[r²SCAN with semicore states] amorphous In-Ga oxide (In:Ga = 3:1), O atom (bonded to 2 In and 2 Ga at 1.87 to 2.35 Å), defect-free, quenched sample 6 (remark: such values missed their lab check; a learned potential made the glass): nuclear quadrupole coupling constant C_Q of ¹⁷O = 3.29 MHz
[r2SCAN meta-GGA] am-InGaZnO₄, O atom (bonded to 1 In, 1 Ga and 2 Zn; 2.97 Å from the defect) at an O vacancy with one H 3.4 Å away (charge -1; as H on metal; the missing O was bonded to 3 In and 1 Ga; the metals nearest to the vacant site are Ga at 1.5 Å, Zn at 1.9 Å, Ga at 2.2 Å, Zn at 3.2 Å and Ga at 3.3 Å) (remark: such values missed their lab check; a learned potential made the glass; metals trap two of the electrons, and in HSE06 such forms are almost never as stable as charge +1): nuclear quadrupole coupling constant C_Q of ¹⁷O = -2.54 MHz, EFG tensor asymmetry = 0.85